{"formula": "Sm₃CeLi₄S₈", "sg": "R3̄m, No. 166", "xc": "DFT (r2SCAN)", "mean electron effective mass [electron masses]": 0.56}
{"formula": "Ti2Pt2GaSb", "sg": "I-42d", "xc": "DFT (r2SCAN)", "mean electron effective mass [electron masses]": 0.81}